* Mg- and Ta-codoped o-Hf0.5Zr0.5O2 (Pca2₁), Mg at 3.12% and Ta at 6.25% of the cation sublattice, stress-free, one quasi-random Zr15Hf14Ta2MgO64 cell: r²SCAN+rVV10 mean Bader charge of Ta 3.04 e, mean Bader charge of Hf 2.73 e, mean Bader charge of Zr 2.69 e, mean Bader charge of Mg 1.78 e, mean Bader charge of O -1.35 e
* antipolar orthorhombic (Pbca) Hf0.5Zr0.5O2 with Sr on 6.25% of the cation sites and Ta on 12.5% of the cation sites, stress-free, one quasi-random Hf13Zr13Ta4Sr2O64 cell: r²SCAN+rVV10 mean Bader charge of Ta 3.03 e, mean Bader charge of Hf 2.73 e, mean Bader charge of Zr 2.69 e, mean Bader charge of Sr 1.58 e, mean Bader charge of O -1.34 e